Relaxed structures from a DFT study of interstitial H in amorphous In-Al-Zn oxide (In:Al:Zn = 3:1:2)

They can include metastable forms and reference structures, such as a clean host or a free molecule. Learned potentials proposed many of the starting structures, and made any amorphous part.

A periodic cell (Al11HIn33O88Zn22, charge +1), relaxed in HSE06:
155
Lattice="12.5392 0 0 0 12.5392 0 0 0 12.5392" pbc="T T T"
O 2.165 8.53 0.002
O 0.724 3.627 0.052
Zn 9.858 0.485 0.26
O 4.141 3.954 0.303
O 10.098 4.249 0.336
O 6.015 0.925 0.838
O 11.747 0.946 0.806
O 12.338 6.098 1.033
O 8.043 10.193 0.972
Zn 0.096 11.638 0.96
Zn 4.217 0.069 1.097
Zn 0.734 7.863 1.125
O 2.774 1.395 1.191
In 10.338 6.944 1.208
O 8.309 7.338 1.306
Zn 7.033 11.894 1.415
Zn 6.457 2.735 1.533
O 6.232 5.133 1.468
O 4.548 8.341 1.694
In 6.559 8.968 1.695
O 8.799 0.159 1.828
O 11.338 8.697 1.777
In 9.948 10.418 1.794
O 1.647 10.634 1.88
Al 9.826 3.853 2.005
In 0.467 4.365 2.081
In 4.309 4.751 2.282
O 8.423 2.855 2.35
Zn 2.839 8.998 2.364
O 11.346 3.224 2.605
O 9.706 5.485 2.734
O 11.563 11.616 2.665
O 2.36 4.003 2.813
In 7.549 6.014 2.805
O 6.096 10.809 2.765
In 11.699 1.225 2.939
O 1.373 7.791 3.023
Al 8.544 1.273 3.14
O 5.12 2.955 3.129
In 3.082 1.97 3.209
O 3.766 12.387 3.157
Zn 1.84 11.78 3.378
O 6.952 7.921 3.557
O 4.013 6.188 3.701
Zn 12.185 8.65 3.687
O 1.046 0.99 3.78
O 9.303 10.404 3.772
Al 4.753 11.082 3.801
O 0.13 5.264 4.087
Zn 5.022 7.771 4.137
O 3.828 9.571 4.103
O 9.952 0.994 4.16
O 7.155 1.102 4.196
Zn 10.865 5.976 4.224
O 7.378 4.812 4.44
In 2.05 6.116 4.362
Zn 10.696 11.466 4.476
O 10.624 7.826 4.62
In 8.646 8.755 4.766
In 6.444 3.025 4.864
O 0.285 9.868 5.067
Zn 7.296 11.919 5.136
O 3.22 1.995 5.339
O 5.223 11.532 5.468
In 2.272 9.529 5.568
O 2.176 11.703 5.615
O 11.809 2.258 5.709
O 2.331 7.506 5.837
In 0.619 0.672 5.929
Zn 8.649 4.885 5.877
O 7.438 10.071 5.865
In 12.462 4.174 5.982
O 2.014 4.5 5.979
O 10.589 5.27 6.105
O 8.427 7.062 6.063
O 5.495 7.746 6.13
O 5.044 4 6.232
O 11.39 12.078 6.154
In 3.77 0.244 6.324
In 9.882 1.39 6.286
Al 3.36 3.447 6.323
O 8.202 2.98 6.377
O 8.395 12.458 6.732
In 10.43 7.317 6.91
O 9.929 9.442 6.909
In 5.643 9.853 6.869
Zn 3.757 7.243 7.002
Al 6.964 7.262 6.994
In 11.887 10.131 6.953
O 3.64 9.495 7.305
O 12.293 8.049 7.428
O 5.184 1.083 7.498
O 6.909 5.677 7.739
O 1.423 0.931 7.846
Al 5.408 4.763 7.813
Zn 6.875 0.29 7.949
In 8.454 10.505 7.857
O 3.356 2.952 8.061
O 12.338 3.847 8.093
O 4.087 5.844 8.245
O 7.076 8.517 8.208
O 10.236 1.839 8.336
Zn 7.786 2.946 8.287
O 6.357 11.037 8.478
Al 4.761 2.132 8.835
In 1.437 2.804 8.831
O 0.186 10.606 8.812
Al 10.812 3.408 8.889
O 5.898 3.483 8.917
O 9.797 6.926 8.889
Al 3.323 9.592 9.037
O 9.161 4.069 9.243
Zn 8.24 5.833 9.178
O 7.798 1.279 9.321
O 2.386 8.154 9.302
In 0.354 8.074 9.364
O 3.071 11.284 9.417
O 9.449 11.479 9.482
In 1.249 12.256 9.619
Al 9.617 0.757 9.679
In 2.861 6.173 9.925
Zn 6.569 8.814 10.055
O 11.441 0.504 10.243
O 4.669 9.332 10.151
O 4.853 1.194 10.324
O 2.364 4.114 10.351
O 0.739 6.249 10.369
Al 9.993 7.828 10.369
O 11.375 8.856 10.464
In 11.321 10.921 10.526
In 4.915 11.516 10.519
O 1.536 1.621 10.639
O 11.378 3.53 10.552
O 8.541 8.734 10.729
H 1.583 4.408 10.841
O 7.547 5.615 11.006
In 6.822 1.228 11.306
O 9.209 1.557 11.337
O 4.358 6.382 11.286
O 6.85 11.691 11.323
In 8.848 3.758 11.363
In 12.183 1.925 11.617
In 11.927 5.254 11.642
O 10.302 6.653 11.649
Zn 8.384 10.525 11.573
O 0.677 11.341 11.604
In 5.734 4.934 11.905
Zn 7.809 7.264 11.999
O 6.95 3.172 12.053
In 4.222 8.289 12.149
O 6.282 8.451 12.076
In 2.665 2.717 12.192
O 10.23 11.125 12.321
Zn 2.218 10.5 12.437
O 4.01 11.159 12.376

A periodic cell (Al11HIn33O88Zn22, charge +1), relaxed in r2SCAN:
155
Lattice="12.5392 0 0 0 12.5392 0 0 0 12.5392" pbc="T T T"
O 0.647 3.585 0.137
Zn 9.803 0.47 0.261
O 4.165 3.999 0.332
O 10.002 4.37 0.484
O 11.681 0.936 0.805
O 5.985 0.97 0.808
Zn 12.372 11.553 0.778
O 8.047 10.153 0.916
Zn 4.203 0.119 0.994
O 12.407 6.093 1.043
O 2.777 1.448 1.111
In 10.344 6.733 1.149
Zn 0.622 7.955 1.239
O 8.354 7.328 1.325
Zn 6.995 11.875 1.261
Zn 6.446 2.773 1.521
O 6.257 5.137 1.492
O 4.453 8.385 1.536
In 6.512 8.971 1.666
O 1.607 10.387 1.739
O 8.743 0.118 1.801
O 11.287 8.591 1.795
In 9.916 10.309 1.796
Al 9.773 3.831 2.116
In 0.445 4.352 2.139
In 4.313 4.764 2.299
O 8.37 2.824 2.418
Zn 2.874 8.912 2.468
O 11.59 11.545 2.62
O 11.313 3.205 2.669
O 6.051 10.826 2.657
In 7.547 6.032 2.841
In 11.683 1.196 2.929
O 2.359 4.017 2.876
O 9.672 5.46 2.859
Zn 1.703 11.753 3.023
Al 8.499 1.209 3.135
O 5.113 2.938 3.131
O 1.372 7.778 3.058
O 3.657 12.317 3.068
In 3.078 1.942 3.166
O 6.909 7.959 3.544
O 1.056 0.89 3.716
O 4.021 6.25 3.68
Zn 12.171 8.64 3.707
Al 4.736 11.095 3.741
O 9.279 10.429 3.776
O 9.929 0.938 4.14
O 0.117 5.277 4.123
O 3.875 9.551 4.104
O 7.123 1.054 4.21
Zn 10.87 5.998 4.261
Zn 5.048 7.752 4.258
In 2.065 6.093 4.396
Zn 10.717 11.46 4.446
O 7.32 4.846 4.495
O 10.635 7.852 4.653
In 8.641 8.764 4.757
In 6.446 3.001 4.867
O 0.304 9.944 4.965
Zn 7.319 11.917 5.152
O 3.159 1.968 5.316
O 5.225 11.55 5.406
O 11.836 2.257 5.648
In 2.282 9.579 5.555
O 2.363 7.546 5.826
In 0.682 0.687 5.912
Zn 8.647 4.879 5.873
O 7.439 10.085 5.872
O 2.183 11.688 5.867
In 12.458 4.178 6.021
O 2.019 4.519 5.999
O 8.424 7.087 6.045
O 10.567 5.266 6.129
O 11.406 12.104 6.12
O 5.034 4.001 6.204
O 5.503 7.766 6.19
In 9.924 1.385 6.279
Al 3.352 3.428 6.301
In 3.809 0.257 6.354
O 8.216 2.962 6.366
O 8.442 12.438 6.749
In 5.632 9.896 6.849
In 10.439 7.329 6.9
O 9.95 9.46 6.912
In 11.91 10.16 6.874
Al 6.989 7.287 7.017
Zn 3.719 7.288 7.077
O 12.347 8.061 7.308
O 3.654 9.499 7.297
O 5.267 1.145 7.441
O 6.925 5.693 7.734
Al 5.421 4.772 7.779
Zn 6.922 0.323 7.917
O 1.31 1.029 7.886
In 8.455 10.487 7.878
O 3.366 2.889 8.007
O 12.329 3.917 8.135
O 4.097 5.837 8.223
O 7.144 8.56 8.224
O 10.26 1.851 8.343
Zn 7.793 2.956 8.28
O 6.318 11.093 8.486
Al 4.781 2.153 8.81
O 0.219 10.567 8.765
In 1.473 2.883 8.919
Al 10.807 3.436 8.903
O 5.918 3.502 8.9
O 9.816 6.918 8.86
Al 3.353 9.613 9.022
O 9.148 4.08 9.229
Zn 8.253 5.84 9.17
In 0.425 8.182 9.234
O 7.823 1.282 9.318
O 2.474 8.144 9.306
O 3.079 11.299 9.415
O 9.397 11.464 9.547
In 1.24 12.285 9.573
Al 9.623 0.771 9.687
In 2.864 6.013 9.931
Zn 6.64 8.771 10.067
O 4.734 9.356 10.108
O 11.421 0.469 10.24
O 4.904 1.184 10.279
O 2.419 4.056 10.363
Al 10.071 7.769 10.363
O 11.429 8.833 10.429
In 4.987 11.543 10.448
O 0.839 6.482 10.469
In 11.309 10.887 10.463
O 11.305 3.555 10.609
O 1.502 1.575 10.679
O 8.631 8.707 10.75
O 7.58 5.663 11.002
O 4.387 6.428 11.25
In 6.849 1.285 11.299
O 9.227 1.58 11.348
In 8.928 3.834 11.389
O 6.887 11.716 11.41
Zn 8.425 10.518 11.528
In 12.168 1.913 11.623
In 12.179 5.235 11.598
O 10.42 6.547 11.575
H 1.618 7.869 11.592
O 0.665 11.286 11.555
In 5.755 4.976 11.91
Zn 7.863 7.279 12.023
In 4.254 8.361 12.017
O 6.33 8.455 12.046
In 2.623 2.865 12.119
O 6.996 3.223 12.061
O 1.983 8.4 12.333
O 4.035 11.115 12.327
Zn 2.226 10.6 12.404
O 10.342 11.104 12.367

A periodic cell (Al11HIn33O88Zn22, charge +1), relaxed in HSE06:
155
Lattice="12.5392 0 0 0 12.5392 0 0 0 12.5392" pbc="T T T"
O 0.648 3.59 0.134
Zn 9.816 0.459 0.262
O 4.143 4.032 0.33
O 9.974 4.378 0.476
O 11.694 0.933 0.797
O 5.996 0.959 0.799
Zn 12.375 11.547 0.775
O 8.05 10.154 0.937
Zn 4.201 0.14 0.989
O 12.4 6.07 1.039
O 2.791 1.481 1.115
In 10.347 6.722 1.137
Zn 0.614 7.924 1.242
O 8.373 7.313 1.321
Zn 7.011 11.883 1.295
Zn 6.451 2.755 1.521
O 6.238 5.17 1.493
O 4.445 8.413 1.524
In 6.503 8.978 1.664
O 1.595 10.425 1.735
O 8.746 0.145 1.81
O 11.284 8.573 1.795
In 9.928 10.28 1.792
Al 9.783 3.837 2.107
In 0.447 4.347 2.139
In 4.308 4.765 2.298
O 8.379 2.838 2.417
Zn 2.86 8.93 2.461
O 11.321 3.194 2.642
O 6.033 10.822 2.647
O 11.569 11.548 2.616
In 7.56 6.029 2.823
In 11.684 1.187 2.913
O 2.357 4.01 2.855
O 9.69 5.461 2.854
Zn 1.721 11.775 3.038
Al 8.512 1.232 3.142
O 5.121 2.954 3.121
O 1.366 7.783 3.054
O 3.663 12.337 3.083
In 3.076 1.963 3.158
O 6.91 7.949 3.525
O 1.037 0.898 3.731
O 3.994 6.249 3.667
Zn 12.175 8.647 3.727
Al 4.729 11.092 3.732
O 9.29 10.391 3.76
O 9.941 0.954 4.144
O 0.13 5.267 4.127
O 3.856 9.562 4.098
O 7.134 1.085 4.213
Zn 10.884 6.003 4.265
Zn 5.05 7.735 4.253
In 2.056 6.108 4.407
Zn 10.68 11.48 4.436
O 7.34 4.848 4.475
O 10.634 7.853 4.668
In 8.637 8.756 4.762
In 6.453 3.025 4.853
O 0.328 9.925 5.008
Zn 7.304 11.937 5.164
O 3.189 1.991 5.289
O 5.234 11.537 5.392
In 2.301 9.593 5.575
O 11.835 2.255 5.688
O 2.376 7.559 5.822
In 0.658 0.668 5.93
Zn 8.661 4.876 5.867
O 7.447 10.085 5.867
O 2.198 11.709 5.864
In 12.458 4.172 6.034
O 2.014 4.515 5.994
O 8.423 7.088 6.05
O 10.583 5.277 6.13
O 11.398 12.089 6.113
O 5.037 4.003 6.196
O 5.509 7.764 6.186
In 3.833 0.276 6.285
In 9.923 1.389 6.291
Al 3.354 3.435 6.295
O 8.228 2.97 6.364
O 8.435 12.448 6.746
In 10.432 7.331 6.911
O 9.949 9.46 6.925
In 5.652 9.886 6.851
In 11.902 10.151 6.883
Al 6.989 7.282 7.021
Zn 3.727 7.291 7.08
O 12.327 8.059 7.339
O 3.677 9.505 7.305
O 5.261 1.123 7.426
O 6.918 5.694 7.744
Al 5.418 4.767 7.775
Zn 6.914 0.31 7.943
O 1.278 1.024 7.899
In 8.463 10.5 7.865
O 3.362 2.873 7.992
O 12.33 3.9 8.147
O 4.087 5.822 8.216
O 7.134 8.555 8.219
Zn 7.805 2.957 8.28
O 10.25 1.85 8.352
O 6.34 11.069 8.476
Al 4.784 2.138 8.785
O 0.206 10.588 8.758
In 1.476 2.868 8.918
Al 10.814 3.422 8.925
O 5.915 3.488 8.875
O 9.8 6.921 8.862
Al 3.362 9.606 9.029
Zn 8.249 5.827 9.186
In 0.428 8.178 9.246
O 7.819 1.286 9.32
O 9.155 4.07 9.259
O 2.472 8.141 9.291
O 3.075 11.281 9.432
O 9.402 11.469 9.532
In 1.252 12.277 9.572
Al 9.611 0.772 9.699
In 2.866 5.999 9.926
Zn 6.639 8.787 10.063
O 4.726 9.353 10.133
O 11.391 0.48 10.27
O 4.92 1.168 10.251
O 2.414 4.047 10.351
Al 10.069 7.775 10.358
O 11.419 8.848 10.399
O 0.856 6.484 10.478
In 11.304 10.899 10.454
In 4.969 11.541 10.469
O 11.323 3.551 10.622
O 1.501 1.571 10.678
O 8.626 8.701 10.755
O 7.572 5.65 11.019
O 4.39 6.414 11.235
In 6.844 1.272 11.293
O 9.194 1.574 11.362
In 8.902 3.813 11.401
O 6.88 11.709 11.383
Zn 8.419 10.512 11.548
O 0.659 11.284 11.536
In 12.181 1.91 11.621
In 12.186 5.236 11.588
O 10.45 6.565 11.572
H 1.63 7.863 11.601
In 5.753 4.976 11.928
Zn 7.864 7.279 12.025
In 4.264 8.325 12.019
In 2.612 2.889 12.123
O 6.97 3.213 12.056
O 6.329 8.45 12.059
O 1.993 8.392 12.338
O 4.012 11.153 12.323
Zn 2.218 10.59 12.397
O 10.34 11.089 12.368

A periodic cell (Al11HIn33O88Zn22, charge -1), relaxed in r2SCAN:
155
Lattice="12.5392 0 0 0 12.5392 0 0 0 12.5392" pbc="T T T"
Zn 0.949 7.373 0.105
Zn 9.836 0.484 0.202
O 0.619 3.566 0.198
O 2.274 8.634 0.206
O 10.068 4.183 0.322
O 4.17 4.043 0.41
O 11.681 0.913 0.846
O 5.996 0.958 0.825
O 7.954 10.248 0.949
Zn 4.169 0.149 0.996
Zn 0.019 11.574 0.998
O 2.786 1.519 1.119
O 12.356 6.153 1.152
In 10.381 7.086 1.293
O 8.308 7.399 1.349
Zn 6.936 11.914 1.419
Zn 6.404 2.796 1.496
O 6.277 5.189 1.479
O 4.562 8.378 1.638
In 6.56 8.949 1.694
O 8.771 0.154 1.796
O 11.108 8.894 1.91
In 9.791 10.581 1.887
O 1.63 10.722 1.877
Al 9.796 3.86 2.01
In 0.464 4.373 2.198
Zn 2.742 8.937 2.242
O 8.372 2.872 2.302
In 4.347 4.838 2.345
O 11.306 3.258 2.653
O 9.711 5.505 2.711
O 11.523 11.638 2.707
In 7.572 6.042 2.85
O 2.384 4.08 2.9
O 6.195 10.835 2.917
In 11.661 1.239 2.981
Al 8.51 1.294 3.102
O 5.137 2.989 3.127
O 3.804 12.413 3.058
In 3.112 1.997 3.179
O 1.467 8.018 3.432
Zn 1.888 11.831 3.376
O 6.946 7.947 3.589
Zn 12.142 8.616 3.563
O 1.061 1.049 3.74
O 4.035 6.269 3.764
Al 4.747 11.132 3.837
O 9.197 10.615 3.951
O 9.904 1.118 4.13
O 3.852 9.579 4.081
O 7.133 1.037 4.153
O 0.108 5.309 4.153
Zn 5.017 7.875 4.17
Zn 10.811 5.943 4.256
O 7.404 4.789 4.455
In 2.069 6.125 4.458
Zn 10.984 11.186 4.526
O 10.578 7.814 4.579
In 8.643 8.781 4.768
In 6.469 2.964 4.862
Zn 7.536 11.745 4.912
O 0.016 9.899 5.049
O 3.235 1.954 5.32
In 2.081 9.375 5.3
O 2.091 11.616 5.495
O 5.088 11.575 5.527
O 11.818 2.273 5.685
In 0.634 0.7 5.898
O 7.357 10.008 5.899
In 12.469 4.184 6.028
O 2.035 4.471 5.972
Zn 8.595 4.892 5.96
O 2.256 7.458 6.013
O 10.563 5.267 6.144
O 8.433 7.09 6.06
In 9.885 1.326 6.246
O 5.075 4.005 6.187
O 5.504 7.776 6.155
O 11.387 12.132 6.179
Al 3.396 3.419 6.283
O 8.196 2.941 6.367
In 3.6 0.21 6.48
O 8.391 12.387 6.663
In 5.507 9.917 6.821
In 10.424 7.339 6.902
O 9.902 9.454 6.9
Al 6.975 7.297 7.006
Zn 3.77 7.3 7.076
In 11.852 10.179 7.057
O 12.288 8.099 7.407
O 3.567 9.385 7.359
O 5.151 1.102 7.493
O 1.643 0.937 7.749
O 7.023 5.644 7.653
Zn 6.848 0.294 7.763
Al 5.484 4.766 7.764
In 8.375 10.455 7.879
O 3.414 3.003 8.019
O 12.34 3.784 8.118
O 10.222 1.771 8.322
Zn 7.803 2.884 8.27
O 4.288 5.928 8.269
O 7.17 8.479 8.282
O 6.288 11.064 8.448
H 1.442 6.056 8.564
Al 4.782 2.17 8.835
O 0.158 10.786 8.815
In 1.538 2.915 8.911
Al 10.815 3.325 8.899
O 5.961 3.489 8.884
O 9.904 6.877 8.927
Zn 8.299 5.831 9.146
Al 3.307 9.567 9.087
O 7.766 1.196 9.249
O 9.17 4.034 9.214
In 0.43 7.721 9.285
O 3.136 11.312 9.323
O 9.42 11.41 9.493
In 1.331 12.287 9.596
Al 9.562 0.697 9.668
O 2.36 8.267 9.705
In 2.825 6 9.854
Zn 6.622 8.715 10.093
O 4.739 9.353 10.133
O 11.315 0.48 10.328
O 4.862 1.208 10.309
O 2.533 4.015 10.387
Al 10.092 7.817 10.402
O 11.519 8.793 10.38
In 4.996 11.527 10.405
In 11.36 10.877 10.54
O 1.495 1.585 10.609
O 11.349 3.438 10.571
O 8.645 8.734 10.761
O 7.571 5.622 10.966
O 0.693 6.405 10.99
In 6.808 1.238 11.291
O 9.08 1.54 11.325
In 8.791 3.744 11.334
O 4.283 6.399 11.271
O 6.875 11.691 11.329
Zn 8.412 10.533 11.541
O 0.682 11.372 11.628
In 12.216 1.843 11.653
O 10.285 6.668 11.741
In 11.828 5.072 11.797
In 5.71 5.026 11.908
O 6.877 3.215 12.034
Zn 7.942 7.223 12.017
O 6.341 8.338 12.033
In 4.258 8.337 12.054
In 2.624 2.936 12.159
O 10.233 11.107 12.342
O 4.043 11.201 12.306
Zn 2.243 10.625 12.473

A periodic cell (Al11HIn33O88Zn22, charge -1), relaxed in HSE06:
155
Lattice="12.5392 0 0 0 12.5392 0 0 0 12.5392" pbc="T T T"
Zn 0.952 7.362 0.084
Zn 9.845 0.479 0.191
O 0.61 3.577 0.201
O 2.289 8.616 0.196
O 10.047 4.203 0.316
O 4.112 4.144 0.414
O 11.69 0.92 0.836
O 6.01 0.965 0.825
Zn 4.172 0.185 0.996
O 7.959 10.239 0.959
Zn 0.004 11.567 0.976
O 2.808 1.571 1.117
O 12.354 6.148 1.151
In 10.381 7.082 1.291
O 8.315 7.376 1.352
Zn 6.947 11.917 1.426
Zn 6.428 2.793 1.508
O 6.272 5.174 1.5
O 4.569 8.365 1.628
In 6.559 8.944 1.686
O 8.781 0.155 1.802
O 11.08 8.883 1.927
In 9.787 10.578 1.891
O 1.618 10.725 1.862
Al 9.81 3.867 2.006
In 0.465 4.383 2.203
Zn 2.74 8.932 2.231
O 8.395 2.87 2.299
In 4.342 4.831 2.367
O 11.32 3.253 2.633
O 9.727 5.505 2.715
O 11.511 11.64 2.697
In 7.582 6.035 2.842
O 2.374 4.067 2.896
O 6.165 10.825 2.883
In 11.662 1.234 2.96
Al 8.534 1.298 3.105
O 5.14 2.991 3.13
O 3.797 12.427 3.061
In 3.104 2.009 3.179
O 1.457 8.024 3.439
Zn 1.886 11.843 3.356
O 6.954 7.939 3.574
Zn 12.127 8.618 3.572
O 1.043 1.046 3.744
O 4.005 6.271 3.758
Al 4.737 11.129 3.821
O 9.195 10.599 3.951
O 9.926 1.129 4.134
O 3.836 9.581 4.057
O 7.156 1.052 4.153
O 0.118 5.304 4.164
Zn 5.018 7.866 4.163
Zn 10.821 5.949 4.27
O 7.425 4.786 4.443
In 2.058 6.139 4.481
Zn 10.982 11.188 4.521
O 10.566 7.817 4.599
In 8.634 8.773 4.769
In 6.489 2.972 4.853
Zn 7.568 11.752 4.926
O 0.011 9.896 5.066
O 3.226 1.964 5.307
In 2.068 9.378 5.259
O 2.093 11.612 5.482
O 5.082 11.556 5.511
O 11.826 2.271 5.723
In 0.629 0.689 5.901
O 7.37 10.009 5.902
In 12.467 4.178 6.045
O 2.029 4.472 5.975
Zn 8.604 4.891 5.963
O 2.269 7.49 6.006
O 8.436 7.095 6.07
O 5.521 7.783 6.143
O 5.079 3.989 6.169
O 10.578 5.278 6.154
O 11.391 12.128 6.172
In 9.898 1.321 6.256
Al 3.394 3.421 6.279
In 3.604 0.216 6.43
O 8.209 2.942 6.362
O 8.398 12.394 6.671
In 5.526 9.921 6.82
In 10.418 7.347 6.918
O 9.908 9.457 6.931
Al 6.978 7.298 7.01
Zn 3.788 7.325 7.074
In 11.849 10.175 7.063
O 12.277 8.099 7.434
O 3.619 9.377 7.393
O 5.139 1.078 7.474
O 1.66 0.921 7.732
Al 5.49 4.755 7.742
O 7.025 5.642 7.652
Zn 6.843 0.281 7.784
In 8.381 10.458 7.884
O 3.414 2.997 8.011
O 12.345 3.761 8.133
O 4.285 5.908 8.23
O 10.211 1.768 8.334
Zn 7.821 2.884 8.269
O 7.164 8.471 8.287
O 6.307 11.044 8.446
H 1.45 6.037 8.566
Al 4.789 2.156 8.807
O 5.963 3.473 8.849
O 0.117 10.848 8.802
In 1.546 2.896 8.906
Al 10.82 3.31 8.921
O 9.894 6.882 8.934
Al 3.33 9.549 9.109
O 9.176 4.026 9.242
Zn 8.298 5.823 9.16
O 7.757 1.201 9.254
In 0.435 7.718 9.295
O 3.135 11.283 9.355
O 9.403 11.414 9.503
In 1.356 12.276 9.586
Al 9.536 0.702 9.685
O 2.366 8.247 9.688
In 2.844 5.974 9.82
Zn 6.618 8.716 10.098
O 4.738 9.354 10.181
O 4.878 1.196 10.28
O 11.257 0.493 10.38
O 2.524 4.003 10.381
Al 10.096 7.832 10.398
O 11.517 8.813 10.356
In 4.982 11.526 10.434
In 11.352 10.896 10.532
O 1.474 1.574 10.585
O 11.357 3.439 10.586
O 8.642 8.736 10.762
O 7.569 5.613 10.984
O 0.666 6.4 10.98
O 4.312 6.391 11.214
In 6.794 1.239 11.29
O 9.036 1.549 11.344
In 8.764 3.738 11.349
O 6.865 11.695 11.331
Zn 8.413 10.537 11.549
In 12.225 1.846 11.647
O 0.678 11.366 11.606
O 10.297 6.694 11.746
In 11.813 5.075 11.8
In 5.709 5.037 11.935
O 6.844 3.22 12.028
Zn 7.961 7.226 12.015
O 6.343 8.316 12.046
In 4.267 8.29 12.06
In 2.608 2.99 12.178
O 4.018 11.25 12.308
O 10.242 11.098 12.351
Zn 2.239 10.613 12.465

A periodic cell (Al11HIn33O88Zn22, charge -1), relaxed in r2SCAN:
155
Lattice="12.5392 0 0 0 12.5392 0 0 0 12.5392" pbc="T T T"
O 2.145 8.508 0.122
Zn 9.88 0.408 0.19
O 0.681 3.569 0.15
O 9.968 4.391 0.422
O 4.103 4.081 0.456
O 5.963 0.899 0.879
O 11.714 0.914 0.888
Zn 4.158 0.039 1.001
O 8.012 10.186 0.96
Zn 0.072 11.622 0.953
O 2.798 1.453 1.102
O 12.361 6.04 1.101
In 10.326 6.836 1.188
Zn 0.683 7.827 1.17
O 8.307 7.344 1.303
Zn 7.006 11.874 1.404
Zn 6.4 2.733 1.54
O 6.235 5.214 1.538
O 4.561 8.309 1.664
In 6.554 8.951 1.694
O 8.806 0.111 1.819
O 11.326 8.608 1.824
In 9.912 10.377 1.83
O 1.659 10.636 1.881
Al 9.756 3.842 2.063
In 0.454 4.311 2.181
Zn 2.843 8.983 2.329
O 8.344 2.832 2.361
In 4.325 4.83 2.389
O 11.285 3.209 2.623
O 11.582 11.562 2.644
O 9.668 5.471 2.818
O 6.131 10.791 2.83
O 2.366 4.043 2.935
In 7.559 6.035 2.872
In 11.616 1.182 3.001
Al 8.503 1.23 3.127
O 5.138 2.969 3.142
O 1.394 7.774 3.07
O 3.789 12.385 3.073
In 3.118 1.972 3.151
Zn 1.858 11.823 3.334
O 6.976 7.951 3.596
O 1.041 1.034 3.717
Zn 12.176 8.509 3.701
O 4.019 6.245 3.832
Al 4.754 11.111 3.827
O 9.415 10.354 3.856
O 3.832 9.566 4.093
O 7.112 1.018 4.189
O 9.886 1.097 4.174
O 0.093 5.248 4.16
Zn 5.053 7.825 4.188
Zn 10.804 5.887 4.311
In 2.024 6.109 4.42
O 7.378 4.816 4.512
Zn 11.099 11.077 4.459
O 10.677 7.749 4.728
In 8.698 8.707 4.814
In 6.478 2.974 4.878
O 0.125 9.84 5.048
Zn 7.331 11.877 5.166
O 3.214 1.974 5.293
In 2.231 9.588 5.541
O 5.179 11.537 5.52
O 2.169 11.715 5.474
O 11.819 2.279 5.729
In 0.689 0.763 5.888
O 2.181 7.522 5.938
O 7.49 10.04 5.932
O 2.016 4.513 6.026
Zn 8.613 4.858 5.982
O 11.438 12.153 6.035
In 12.458 4.181 6.09
O 8.506 7.074 6.147
O 5.554 7.699 6.138
O 5.065 3.997 6.176
O 10.55 5.177 6.18
In 9.916 1.305 6.3
Al 3.38 3.439 6.257
O 8.187 2.912 6.394
In 3.671 0.262 6.465
O 8.413 12.385 6.787
In 5.65 9.844 6.885
Zn 3.759 7.237 6.993
Al 7.01 7.239 7.03
In 10.595 7.256 7.016
O 10.084 9.404 7.069
In 11.913 10.359 7.085
H 1.307 8.543 7.255
O 3.726 9.333 7.275
O 5.202 1.087 7.52
O 1.233 9.453 7.615
O 1.716 0.934 7.732
O 6.946 5.626 7.717
Al 5.417 4.73 7.78
Zn 6.863 0.245 7.934
In 8.473 10.422 7.944
O 3.42 2.955 7.961
O 12.334 3.734 8.196
O 4.12 5.823 8.207
Zn 7.76 2.887 8.293
O 7.106 8.503 8.258
O 10.22 1.722 8.414
O 6.295 11.015 8.538
O 12.259 11.415 8.781
Al 4.748 2.15 8.863
In 1.575 2.906 8.915
O 5.916 3.473 8.914
O 9.72 6.88 8.926
Al 3.081 9.409 8.931
Al 10.783 3.301 8.973
In 0.218 7.459 8.966
Zn 8.218 5.769 9.22
O 7.718 1.236 9.339
O 9.122 3.996 9.251
O 2.289 7.88 9.323
O 3.014 11.159 9.297
O 9.295 11.424 9.628
In 1.348 12.295 9.595
Al 9.472 0.724 9.795
In 2.888 5.937 9.974
Zn 6.47 8.747 10.048
O 11.498 8.841 10.059
O 4.514 9.228 10.08
O 4.779 1.128 10.306
O 2.812 3.879 10.334
O 0.754 5.907 10.275
Al 10.088 7.85 10.337
In 4.891 11.406 10.394
O 1.423 1.595 10.598
In 11.31 10.892 10.558
O 11.077 0.516 10.656
O 11.209 3.464 10.682
O 8.635 8.726 10.77
O 7.571 5.615 11.06
O 4.403 6.408 11.273
In 6.714 1.201 11.353
In 8.795 3.728 11.42
O 6.76 11.64 11.379
O 8.918 1.544 11.468
Zn 8.351 10.524 11.528
O 10.502 6.721 11.631
O 0.677 11.352 11.597
In 12.193 1.905 11.709
In 12.005 5.161 11.687
In 5.713 4.986 11.982
Zn 7.844 7.312 11.974
O 6.279 8.48 12
In 2.673 2.872 12.147
O 6.824 3.193 12.102
In 4.186 8.315 12.094
O 3.969 11.102 12.302
Zn 2.171 10.464 12.425
O 10.266 10.996 12.381
